First-principles data

Calculations on the reaction [C3H7O]* + Hf(NMe2)4 → NMe2* + [C3H7O]Hf(NMe2)3 (Hf(NMe2)4 = tetrakis(dimethylamido)hafnium) at a full inhibitor layer of isopropanol (bound by iPrOH + OH* → C3H7O* + H2O; 5.0 per nm²) on a-HfO2 (6.7 OH/nm²) (slab cell with a surface area of 1.19 nm²) with HSE06-D3(BJ)//r2SCAN+rVV10 (remark: not checked against measurements; from a constrained structure, not a true saddle; one patch of a glass that a learned potential made; the top may be a constrained point on the way into the layer) yield a ΔETS (vs. separated reactants) of 1.94 eV.
With optB88-vdW//r2SCAN+rVV10, we obtain for the reaction [C6H5N]H* + MoO2Cl2 → [C6H5N]MoOCl2(OH)* at a full inhibitor layer of aniline (bound by aniline → C6H6N* + ½ H2; 3.3 per nm²) on clean (10-10) facet of Ru (slab cell with a surface area of 0.92 nm²) (remark: not checked against measurements; an unconfirmed saddle; its electronic state is in doubt; r2SCAN+rVV10's magnetism here may be an artefact) a ΔETS (vs. separated reactants) of 0.03 eV and a reaction barrier from the adsorbed state of 1.41 eV.
Calculations on the reaction Ru(acac)2(CO)2 → C12H13O6Ru* + H* (by C-H scission, with the H going to the surface's N; Ru(acac)2(CO)2 = bis(acetylacetonato)dicarbonylruthenium) at a full inhibitor layer of aniline (bound by aniline → C6H6N* + ½ H2; 4.5 per nm²), less one molecule per cell, on bare TiN(100) (1.78 nm² cell) with rev-vdW-DF2//r2SCAN+rVV10 (remark: not checked against measurements; an unconfirmed saddle) yield a ΔETS (vs. separated reactants) of 1.35 eV, a reaction barrier from the adsorbed state of 1.99 eV and an increase in TS energy caused by the inhibitor, relative to the uninhibited surface, each at its best site of 2.88 eV.
With optB88-vdW//r2SCAN+rVV10, we obtain for the reaction HfCl4 → HfCl3* + Cl* at a full inhibitor layer of phenylphosphonic acid (bound by PhPO3H2 → PC6H6O3* + ½ H2; 2.0 per nm²), less one molecule per cell, on clean (110) facet of W (slab cell with a surface area of 1.48 nm²) (remark: not checked against measurements; other bonds change too) a ΔETS (vs. separated reactants) of -3.06 eV, an increase in TS energy caused by the inhibitor, relative to the uninhibited surface, each at its best site of -0.61 eV and an energy change of reaction from isolated reactants to adsorbed products of -3.13 eV.
With rev-vdW-DF2//r2SCAN+rVV10, we obtain for the reaction Mo(C6H6)2 → Mo(C6H6)* + C6H6* on bare c-TaN(100) (distorted) (slab cell with a surface area of 1.54 nm²) (remark: r2SCAN+rVV10 missed its lab check on barriers; a structure isn't fully relaxed; from a constrained structure, not a true saddle; its electronic state is in doubt; the ideal slab's distortion is peculiar to this cell) a ΔETS (vs. separated reactants) of -0.90 eV.
With rev-vdW-DF2//r2SCAN+rVV10, we obtain for the reaction [C2H2N3]* + Ru(EtCp)2 → EtCp* + [C2H2N3]Ru(EtCp)* (Ru(EtCp)2 = bis(ethylcyclopentadienyl)ruthenium) at a full inhibitor layer of 1,2,4-triazole (bound by triazole → C2H2N3* + ½ H2; 5.4 per nm²) on clean (111) facet of Cu (slab cell with a surface area of 1.48 nm²) (remark: not checked against measurements; from a constrained structure, not a true saddle; its electronic state is in doubt) a ΔETS (vs. separated reactants) of 3.61 eV and a reaction barrier from the adsorbed state of 4.39 eV.
Calculations on the reaction O-[C3H9Si]* + LaCp3 → O-La(C5H5)2* + [C3H9Si]C5H5 (LaCp3 = tris(cyclopentadienyl)lanthanum) at a full inhibitor layer of (dimethylamino)trimethylsilane (bound by SiMe3(NMe2) + H* → SiC3H9* + C2H7N; 2.8 per nm²) on a-SiO2 (4.1 OH/nm²) (slab cell with a surface area of 1.45 nm²) with r2SCAN+rVV10 (remark: not checked against measurements; a higher saddle may lie on the way; from a constrained structure, not a true saddle; one patch of a glass that a learned potential made; the slab has a lower form; the true top may be higher) yield a ΔETS (vs. separated reactants) of 1.62 eV.
With optB88-vdW//r2SCAN+rVV10, we obtain for the reaction [C4H9S]* + Ru(EtCp)2 → EtCp* + [C4H9S]Ru(EtCp) (Ru(EtCp)2 = bis(ethylcyclopentadienyl)ruthenium) at a full inhibitor layer of butanethiol (bound by BuSH → C4H9S* + ½ H2; 5.0 per nm²), less one molecule per cell, on Mo(110)-(2×1)-O (0.5 ML, threefold hollow sites) (slab cell with a surface area of 1.82 nm²) (remark: not checked against measurements; a higher saddle may lie on the way; from a constrained structure, not a true saddle; the reference layer relaxed to a lower form) a ΔETS (vs. separated reactants) of 2.62 eV and a reaction barrier from the adsorbed state of 3.47 eV.
Calculations on the reaction N-H* + Ru(EtCp)2 → N-Ru(EtCp)* + EtCpH (Ru(EtCp)2 = bis(ethylcyclopentadienyl)ruthenium) at a full inhibitor layer of octylphosphonic acid (bound by OctPO3H2 + NH2* → PC8H18O3* + NH3; 4.3 per nm²), less one molecule per cell, on amorphous Si3N4 film surface with NH2 and NH site densities of 4.3 and 4.3 nm⁻², respectively (slab cell with a surface area of 1.16 nm²) with HSE06-D3(BJ)//r2SCAN+rVV10 (remark: not checked against measurements; from a constrained structure, not a true saddle; its edge-sharing tetrahedra may be unusually reactive; one patch of a glass that a learned potential made; the reference layer relaxed to a lower form; the slab has a lower form) yield a ΔETS (vs. separated reactants) of 6.65 eV, a reaction barrier from the adsorbed state of 7.26 eV and an increase in TS energy caused by the inhibitor, relative to the uninhibited surface, each at its best site of 4.97 eV.
With HSE06-D3(BJ)//r2SCAN+rVV10, we obtain for the reaction HfCl4 → HfCl3* + Cl* at a full inhibitor layer of (dimethylamino)trimethylsilane (bound by SiMe3(NMe2) → SiMe3(NMe2)*; 0.9 per nm²) on non-crystalline Al2O3 with an areal fluorine density of 7.2 atoms nm⁻² (slab cell with a surface area of 1.11 nm²) (remark: not checked against measurements; from a constrained structure, not a true saddle; one patch of a glass that a learned potential made; the slab has a lower form) a ΔETS (vs. separated reactants) of -0.86 eV, a reaction barrier from the adsorbed state of 0.64 eV and an increase in TS energy caused by the inhibitor, relative to the uninhibited surface, each at its best site of 0.58 eV.
With rev-vdW-DF2//r2SCAN+rVV10, we obtain for the reaction Ru(acac)2(CO)2 → Ru(acac)2(CO)* + CO* (Ru(acac)2(CO)2 = bis(acetylacetonato)dicarbonylruthenium) on clean (0001) facet of Co (slab cell with a surface area of 1.47 nm²) (remark: r2SCAN+rVV10 missed its lab check on barriers) a ΔETS (vs. separated reactants) of -1.10 eV.
Calculations on the reaction O-[C3H9Si]* + MoCl5 → O-MoCl4* + [C3H9Si]Cl at a full inhibitor layer of (dimethylamino)trimethylsilane (bound by SiMe3(NMe2) + H* → SiC3H9* + C2H7N; 3.4 per nm²), less one molecule per cell, on (OH + H)/Si(100)-(2×1) (1 OH and 1 H per dimer, all OH on the same side of the row) (slab cell with a surface area of 1.18 nm²) with r2SCAN+rVV10 (remark: not checked against measurements; an unconfirmed saddle; its electronic state is in doubt) yield a ΔETS (vs. separated reactants) of 0.99 eV.
Calculations on the reaction MoCl5 → MoCl4* + Cl* at a full inhibitor layer of ethanol (bound by EtOH + OH* → C2H5O* + H2O; 3.4 per nm²), less one molecule per cell, on amorphous WO3 with 4.1 × 10¹⁴ OH/cm² (model of W native oxide) (slab cell with a surface area of 1.46 nm²) with HSE06-D3(BJ)//r2SCAN+rVV10 (remark: not checked against measurements; a lower path may exist; one patch of a glass that a learned potential made; the top may be a constrained point on the way into the layer) yield a ΔETS (vs. separated reactants) of -0.89 eV, a reaction barrier from the adsorbed state of 0.25 eV and an increase in TS energy caused by the inhibitor, relative to the uninhibited surface, each at its best site of 0.06 eV.
Calculations on the reaction O-H* + Hf(NMe2)4 → O-Hf(NMe2)3* + HNMe2 (Hf(NMe2)4 = tetrakis(dimethylamido)hafnium) at a full inhibitor layer of (dimethylamino)trimethylsilane (bound by SiMe3(NMe2) + H* → SiC3H9* + C2H7N; 2.8 per nm²), less one molecule per cell, on native oxide of Co metal (wurtzite CoO(0001) model, 5.7 bridging OH groups per nm²) (slab cell with a surface area of 1.40 nm²) with rev-vdW-DF2//r2SCAN+rVV10 (remark: not checked against measurements; this method nearly closes the oxide's gap) yield a ΔETS (vs. separated reactants) of -0.17 eV, a reaction barrier from the adsorbed state of 0.02 eV, an energy change of reaction from isolated reactants to adsorbed products of -1.01 eV and a reaction energy between isolated reactants and isolated products of -0.83 eV.
Calculations on the reaction [C4H9S]* + HfCl4 → Cl* + [C4H9S]HfCl3 at a full inhibitor layer of butanethiol (bound by BuSH → C4H9S* + ½ H2; 6.5 per nm²), less one molecule per cell, on bare NiAl(110) slab (slab cell with a surface area of 0.92 nm²) with optB88-vdW//r2SCAN+rVV10 (remark: not checked against measurements; a structure isn't fully relaxed; the reference layer relaxed to a lower form; the top may be a constrained point on the way into the layer) yield a ΔETS (vs. separated reactants) of 3.11 eV.
With r2SCAN+rVV10, we obtain for the reaction O-H* + Ru(tmm)(CO)3 → O-Ru(CO)3(tmm·H)* (Ru(tmm)(CO)3 = tricarbonyl(trimethylenemethane)ruthenium) at a full inhibitor layer of acetylacetone (enol) (bound by Hacac + OH* → C5H7O2* + H2O; 2.5 per nm²) on disordered RuO2 layer on Ru(0001), with 3.8 OH per nm² (a model of ruthenium's native oxide) (1.57 nm² cell) (remark: not checked against measurements; one patch of a glass that a learned potential made) a ΔETS (vs. separated reactants) of 0.92 eV, a reaction barrier from the adsorbed state of 1.90 eV, an increase in TS energy caused by the inhibitor, relative to the uninhibited surface, each at its best site of 1.01 eV and an energy change of reaction from isolated reactants to adsorbed products of 0.06 eV.
With ωB97M-V//r2SCAN+rVV10 with a CCSD(T) cluster correction, we obtain for the reaction Ge-H* + AsH3 → Ge-AsH2* + H2 on 2×1-reconstructed Ge(100) with both atoms of each dimer terminated by one H apiece (slab cell with a surface area of 1.28 nm²) (remark: r2SCAN+rVV10 missed its lab check on barriers; a lower path may exist) a ΔETS (vs. separated reactants) of 2.01 eV.